{"compound": "monoclinic ZrO2", "space_group": "P21/c", "system": "Mn incorporated on the Zr sublattice, charge -2, spin 5/2, about C1 symmetry, nucleus: O with 3 Zr at 2.10 to 2.21 Å and 1 Mn at 2.33 Å, 2.33 Å from the atom with the most spin", "method": "PBEsol on HSE06 geometries", "isotropic hyperfine parameter a for ¹⁷O [MHz]": -6.08, "uniaxial hyperfine constant b of the oxygen-17 nucleus (A∥ = a + 2b) [MHz]": -1.17, "¹⁷O C_Q [MHz]": 0.42, "integrated spin magnetization in the atom's Voronoi volume [electrons]": 0.047}
{"compound": "Ga7AlAs8 (gallium aluminum arsenide)", "space_group": "F-43m", "system": "Li incorporated on the Al sublattice, chemically ordered alloy", "method": "DD-RSH-CAM", "remark": "a further charge may be stable", "highest stable charge state [e]": 0.00, "minimum stable charge q_min [e]": -2}
{"compound": "Ni", "space_group": "Fm-3m", "system": "freestanding [100]-oriented nanowire, 0.73 nm in diameter,, 14 atoms/cell, 300 K, I ∥ wire axis", "method": "PBEsol", "remark": "not checked against measurements; a lower magnetic state may have been missed", "ballistic conductance G with a rigid -0.2 eV shift of the Fermi level [G₀]": 6.38, "ballistic conductance G with a rigid -0.1 eV shift of the Fermi level [G₀]": 6.60, "ballistic conductance G with a rigid +0.1 eV shift of the Fermi level [G₀]": 6.68, "ballistic conductance G with a rigid +0.2 eV shift of the Fermi level [G₀]": 5.26}
{"compound": "clean, distorted cubic TaN(100) surface", "system": "C atom (bonded to F and 2 C) of intact adsorbed hexafluorobutadiene, surface concentration Γ = 0.65 nm⁻²", "method": "r2SCAN ΔSCF on r2SCAN+rVV10 geometries", "remark": "not checked against measurements; the thin slab distorts; the surface is metastable, as it has a lower form; the slab is probably too thin, so it may be 0.4 eV off; at best metastable, as a reacted form is lower", "core-level C 1s binding-energy shift (relative to C bonded to 2 C and F in gaseous C4F6, after adding the adsorbate-free surface's work function) [eV]": -4.02, "initial-state part of the C 1s shift (relative to C bonded to 2 C and F in gaseous C4F6, after adding the adsorbate-free surface's work function) [eV]": -0.35, "final-state (screening) part of the C 1s shift (relative to C bonded to 2 C and F in gaseous C4F6, after adding the adsorbate-free surface's work function) [eV]": -3.67}
{"compound": "hydroxylated α-Al2O3(0001), with 15.3 bridging OH per nm²", "system": "band of the O-H stretch of OH bonded to two Al (the higher in wavenumber of 2 such; 3 modes per cell) at the reacting site before the step O-H* + Si(nPr)Cl3 → O-Si(nPr)Cl2* + HCl, 1.4 nm² cell", "method": "r2SCAN+rVV10", "remark": "such values missed their lab check in r2SCAN+rVV10", "ω_harm (intensity-weighted mean) [cm⁻¹]": 3865, "anharmonic frequency (Morse estimate) [cm⁻¹]": 3678, "harmonic vibrational frequency upon H-to-D isotopic substitution [cm⁻¹]": 2813}
{"compound": "a Si vacancy near the interface of SiO2 on 4H-SiC(11-20)", "system": "0.7 Å into the 4H-SiC from interface 2, at a site bonded to 3 C + 1 O", "method": "HSE06", "remark": "one site in one model; the defect moves or rebonds away from this site; its rebonding leaves an atom further out short of a bond; this method missed its lab check", "Fermi contact term of the C-13 hyperfine interaction on the highest-spin-density atom, charge state -1 [MHz]": 104.2}
{"compound": "m-HfO2", "system": "In incorporated on the Hf sublattice next to N incorporated on the O sublattice, charge +1, spin 1/2, on the O site with 3 Hf at a mean 2.08 Å, about C1 symmetry, nucleus: Hf with 7 O at 2.03 to 2.24 Å, 3.08 Å from the atom with the most spin", "method": "HSE06", "remark": "the isotropic part lacks core polarization", "Hf-177 isotropic HFCC [MHz]": 25.3, "¹⁷⁷Hf anisotropic hyperfine parameter b (A∥ = a + 2b) [MHz]": 2.60}
{"compound": "a-In-Zn-O (cation ratio In:Zn = 2:1)", "system": "In atom (bonded to 5 O; to 6 O without the defect; 2.42 Å from the defect) at an O vacancy holding two H (charge +2; as one H on metal and a hydroxyl; the missing O was bonded to 4 In; nearest metals In at 1.9 Å, In at 2.4 Å, In at 2.5 Å, In at 2.9 Å and Zn at 3.5 Å)", "method": "r2SCAN", "remark": "not checked against measurements; a learned potential made the glass; without the cell's charged background, about 0.2 eV higher per unit of positive charge; with the core hole its sign may differ", "initial-state In 1s binding energy relative to the average for indium in the defect-free film [eV]": 0.32, "initial-state In 1s core-level binding energy shift relative to the same atom in the defect-free structure [eV]": 0.48}
{"compound": "the reaction MoOCl4* → MoCl4* + O* on Si-terminated Mo3Si(110) precovered with 8.9 Si per nm²", "system": "1.35 nm² cell", "method": "r2SCAN+rVV10//rev-vdW-DF2", "remark": "the same calculation in rev-vdW-DF2 missed its lab check on clean surfaces' barriers; the surface itself rearranges; only an estimate, as no saddle converged", "saddle-point energy with respect to the gaseous reactant [eV]": -1.31}
{"compound": "amorphous In-Ga oxide (In:Ga = 1:2)", "system": "O atom (bonded to 3 Ga; 2.57 Å from the defect) at interstitial H (charge -1; as a hydroxyl; nearest metals Ga at 2.5 Å, Ga at 2.6 Å, In at 2.6 Å, Ga at 2.8 Å and In at 2.8 Å)", "method": "HSE06 on r2SCAN geometries", "remark": "such values missed their lab check; a learned potential made the glass; metals trap two of the electrons, and in HSE06 such forms are almost never as stable as charge +1; includes a lasting rearrangement of the glass", "¹⁷O NMR quadrupolar coupling parameter C_Q [MHz]": 4.23}
{"compound": "amorphous form of In2O3", "system": "O atom (neighbours In at 2.07 Å (which has 5 O), In at 2.12 Å (5 O), In at 2.17 Å (6 O), In at 2.29 Å (5 O); 2.72 Å from the defect) at interstitial H (charge -1; as H on metal; nearest metals In at 1.7 Å, In at 3.1 Å, In at 3.1 Å, In at 3.2 Å and In at 3.5 Å)", "method": "r2SCAN", "remark": "such values missed their lab check; a learned potential made the glass; usually not the lowest form at this charge; includes a lasting rearrangement of the glass", "¹⁷O NMR quadrupolar coupling parameter C_Q [MHz]": -3.06, "η_Q": 0.21}
{"compound": "a single Ta adatom on Mo(110) under 3% of biaxial compression", "method": "RPBE", "remark": "the same calculation in r2SCAN+rVV10 missed its lab check on metal adatoms", "E_ads (vs. isolated atom, negative = bound) [eV]": -6.329}
{"compound": "TiSi (titanium silicide)", "space_group": "Pnma", "system": "disorder due to antisite defects, LRO parameter S = 0.50 (S = 1 ordered, S = 0 random), ferromagnetic starting moments, static lattice, direction-averaged", "method": "LDA + Kubo-Greenwood on PBEsol geometries", "remark": "not checked against measurements; the lattice partly rebuilt itself on relaxing; a cell changed shape, which a film might not allow; relaxed without spin", "spin-up residual resistivity (spin parallel to the initial moments) [μΩ cm]": 370, "ρ_0↓ (↓ = spin antiparallel to the starting moments) [μΩ cm]": 370}
{"compound": "acid-promoted hydrolysis of the Hf–N linkage in HfF3-NHHf(OH)3, a molecular model of surface-oxidised hafnium nitride, by H3O⁺ in the aqueous phase", "system": "3 extra explicit H2O, [etchant] = 1 M, hydrolysis pathway", "method": "ωB97M-V/C-PCM//B3LYP-D4", "remark": "this method missed its lab check; the change with temperature is unreliable; the metal has fewer neighbors than in many solids, so may react far more easily than its film; the metal may hold too few waters; ωB97M-V's barriers on metals are below measured ones; forms with a further bridge, which can be much lower, were left out", "common logarithm of the transition-state theory (TST) rate per bond per second in 1 molar etchant at 80 °C": 0.5, "common logarithm of the transition-state theory (TST) rate per bond per second in 1 molar etchant at 160 °C": 2.9}
{"compound": "M-phase (P21/c) Hf0.5Zr0.5O2 (111) film with 5 layers of metal ions and vacuum on both sides", "system": "Hf/Zr in alternate layers, double-sided adsorption, 4 HF per side, cell area 49 Å²", "method": "one-shot HSE06 on r2SCAN+rVV10 orbitals and geometries", "remark": "not checked against measurements; sensitive to the arrangement of H; the k-mesh can miss a band edge", "electron affinity of the surface with the higher vacuum level [eV]": 3.06, "χ (surface with lower E_vac) [eV]": 3.01}
{"compound": "vapor-phase conversion of GeH2(CH2CH3)2 and Zn(C2H5)2 into GeH(CH2CH3)3 and ZnH(C2H5) by exchange of ligands", "method": "ωB97M-V//ωB97X-D3(BJ)", "quantum tunnelling correction factor at 100 °C from the Eckart model for the highest transition state": 1, "quantum tunnelling correction factor at 200 °C from the Eckart model for the highest transition state": 1, "quantum tunnelling correction factor at 300 °C from the Eckart model for the highest transition state": 1, "quantum tunnelling correction factor at 400 °C from the Eckart model for the highest transition state": 1}
{"compound": "OH-terminated amorphous SiO2 (4.1 OH nm⁻²)", "system": "band of the symmetric C-H stretch of CH3 bonded to N (2 modes per cell) at the reacting site before the step O-H* + (O)2Hf(NEtMe)2* → (O)3Hf(NEtMe)* + HNEtMe (earlier: Hf(NEtMe)4 binds at O-H and loses NEtMe as HNEtMe, then the grafted group loses NEtMe as HNEtMe to another O-H), 1.5 nm² surface cell", "method": "PBEsol", "remark": "not checked against measurements; one small patch, and a learned potential made the glass", "surface-normal component of the infrared intensity per cell [km/mol]": 95}
{"compound": "a-Ga-Zn-O (cation ratio Ga:Zn = 2:1)", "system": "O atom (bonded to 1 Ga and 2 Zn; 3.02 Å from the defect) at an O vacancy (charge 0; the missing O was bonded to 2 Ga and 1 Zn; nearest metals Ga at 1.4 Å, Zn at 1.7 Å, Ga at 1.8 Å, Zn at 3.3 Å and Ga at 3.5 Å)", "method": "r2SCAN", "remark": "such values missed their lab check; a learned potential made the glass", "¹⁷O NMR quadrupolar coupling parameter C_Q [MHz]": 5.12, "η_Q": 0.33}
{"compound": "Ag", "space_group": "Fm-3m", "system": "substitutional Pb solute on the Ag site at a coherent (111) twin boundary", "method": "PBEsol on rescaled r2SCAN geometries (VASP)", "remark": "not checked against measurements", "segregation energy at the site closest to the fault plane (negative = bound) [eV]": -0.034}
{"compound": "tetragonal (P42/nmc) ZrO2 with Mg on 6.25% of the cation sites and Ta on 12.5% of the cation sites", "system": "stress-free, one quasi-random Zr26Ta4Mg2O64 cell", "method": "LDA", "remark": "not checked against measurements", "shortest axis of the pseudocubic unit cell [Å]": 5.009, "intermediate axis length of the pseudocubic unit cell [Å]": 5.020, "length of the longest pseudocubic cell edge [Å]": 5.117}
{"compound": "β-Si3N4", "space_group": "P63/m", "system": "Hf on Si's site next to Si on N's site, charge -2, spin 1/2, on the N site with 3 Si at a mean 1.74 Å, about C1 symmetry, nucleus: Hf with 4 N at 2.07 to 2.93 Å, part of the defect, 2.78 Å from the atom with the most spin", "method": "HSE06", "remark": "the isotropic part lacks core polarization", "¹⁷⁷Hf A-tensor eigenvalue of smallest magnitude [MHz]": 56.0, "¹⁷⁷Hf HFC principal value A_ii (second largest in magnitude) [MHz]": 59.0, "principal component of A(¹⁷⁷Hf) with the largest absolute value [MHz]": 83.0}
{"compound": "Si-I", "system": "substitutional Au atom next to a Mn interstitial, charge 0, spin 2, about Cs symmetry, nucleus: Au with 4 Si at 2.33 to 2.47 Å and 1 Mn at 2.54 Å, part of the defect, 2.54 Å from the atom with the most spin", "method": "r2SCAN on HSE06 geometries", "remark": "sensitive to the k-mesh", "integrated spin magnetization in the atom's Voronoi volume [electrons]": -0.085}
{"compound": "a-Ga-Zn-O (cation ratio Ga:Zn = 5:1)", "system": "O atom (bonded to 2 Ga and 2 Zn; 3.38 Å from the defect) at interstitial H (charge -1; as a hydroxyl; nearest metals Ga at 2.4 Å, Ga at 2.5 Å, Zn at 2.8 Å, Ga at 2.9 Å and Ga at 3.0 Å)", "method": "HSE06 on r2SCAN geometries", "remark": "such values missed their lab check; a learned potential made the glass; metals trap two of the electrons; includes a lasting rearrangement of the glass; the sign means little, as η is near 1", "¹⁷O NMR quadrupolar coupling parameter C_Q [MHz]": 3.28}
{"compound": "tetragonal (P42/nmc) HfO2 with Ba on 3.12% of the cation sites and Ta on 6.25% of the cation sites", "system": "stress-free, one quasi-random Hf29Ta2BaO64 cell", "method": "r2SCAN+rVV10", "remark": "the tetragonal cell is distorted, and is tetragonal only on average", "effective coordination number of Ta": 5.7, "average bond length l_av of Ta [Å]": 1.981, "effective coordination number of Hf": 6.7, "average bond length l_av of Hf [Å]": 2.139, "effective coordination number of Ba": 7.9, "average bond length l_av of Ba [Å]": 2.524}
{"compound": "bare InP(110)", "system": "N atom (in C2H6N; bonded to 2 C, and to In of the surface) of the adsorbed product of the step Ti(NMe2)4 → Ti(NMe2)3* + NMe2*, coverage 0.68 per nm²", "method": "HSE06 ΔSCF on r2SCAN+rVV10 geometries", "remark": "not checked against measurements; the product may have lower forms", "N 1s binding energy shift relative to N bonded to 2 C and Ti in gas-phase TDMAT [eV]": -1.12}
{"compound": "interstitial H at the interfaces of Si3N4 on both polar surfaces of GaN", "system": "5.0 Å from interface 1 into the amorphous Si3N4 layer, Ga-polar GaN(0001) in contact with a-Si3N4, +1 charge state bonded to 1 N, -1 charge state bonded to 1 Si", "method": "HISS", "remark": "one site in one model; one charge is only metastable; its depth differs with its charge; the same calculation in HSE06 missed its lab check", "+1/0 trap level above the GaN valence band edge [eV]": 5.24}
{"compound": "Ru(Me-amd)(CO)2 adsorbed on Ru(10-15) precovered with 17.7 Si per nm²", "system": "1.69 nm² cell, Me-amd: N,N'-dimethylacetamidinate", "method": "rev-vdW-DF2", "remark": "the surface itself rearranges; the layer rearranges into a lower form than its reference; the layer is metastable", "minimum bond length from adsorbed-species ruthenium to surface silicon [Å]": 2.37, "shortest bond from adsorbate Ru to surface Ru [Å]": 3.03, "minimum bond length from adsorbed-species nitrogen to surface silicon [Å]": 1.81, "adsorbate Ru–N bond length [Å]": 2.18, "longest C–N bond in the adsorbed species [Å]": 1.47, "C–C bond distance in the adsorbate [Å]": 1.51}
{"compound": "amorphous indium gallium zinc oxide with an atomic ratio of In:Ga:Zn = 3:1:1", "system": "O atom (bonded to 3 In; 2.44 Å from the defect) at interstitial H (charge -1; as H on metal; nearest metals Zn at 1.6 Å, In at 1.9 Å, In at 2.3 Å, Zn at 3.0 Å and Zn at 3.5 Å)", "method": "r2SCAN", "remark": "not checked against measurements; a learned potential made the glass; usually not the lowest form at this charge; without the cell's charged background, about 0.2 eV higher per unit of positive charge; with the core hole its sign may differ", "initial-state O 1s binding energy relative to the average for oxygen in the defect-free film [eV]": -0.68, "initial-state O 1s core-level binding energy shift relative to the same atom in the defect-free structure [eV]": -0.28}
{"compound": "Al vacancy in the near-interface region of Si3N4 on polar-face Al0.25Ga0.75N", "system": "site 5.8 Å inside Al0.25Ga0.75N from interface 1, where the metal face (0001) of Al0.25Ga0.75N meets Si3N4, with 4 N nearest neighbours", "method": "HSE06", "remark": "one site in one model; the defect moves or rebonds away from this site; this method missed its lab check", "defect transition level above the valence band of Al0.25Ga0.75N for charge +4 → +3, without lattice relaxation after the transition [eV]": 0.82, "reorganisation energy released in charge state +3 after vertical charge transition from +4 [eV]": 0.72, "ΔQ between the relaxed geometries of charge states +4 and +3 [amu^½ Å]": 1.6}
{"compound": "hexagonal La2O3", "system": "Co incorporated on the La sublattice, charge +1, spin 5/2, about C3v symmetry, nucleus: Co with 4 O at 1.79 to 1.84 Å, part of the defect and with the most spin", "method": "PBEsol on HSE06 geometries", "remark": "not checked against measurements", "quadrupolar coupling constant C_Q of ⁵⁹Co [MHz]": 66.8}
{"compound": "wurtzite AlN", "space_group": "P63mc", "system": "Ir on Al's site, net spin 0 μB at charge +2 and 1 μB at charge +1", "method": "DD-r2SCAN", "remark": "such barriers missed their lab check, and real ones can be far lower", "classical hole capture barrier at charge +1 from the configuration coordinate diagram [eV]": 0.54, "Marcus activation energy for hole capture by the defect in charge state +1 [eV]": 0.44}
{"compound": "anatase TiO2", "space_group": "I41/amd", "system": "Mn incorporated on the Ti sublattice, charge +1, spin 2, about Cs symmetry, nucleus: O with 1 Mn at 1.94 Å and 2 Ti at 2.10 to 2.32 Å, 1.94 Å from the atom with the most spin", "method": "r2SCAN on HSE06 geometries", "remark": "a lower, rearranged state exists; a state with opposed spins is lower; the ground state is unsure; in a test radical the isotropic part was over 25% off the all-electron value", "isotropic hyperfine parameter a for ¹⁷O [MHz]": -25.7, "uniaxial hyperfine constant b of the oxygen-17 nucleus (A∥ = a + 2b) [MHz]": -29.5}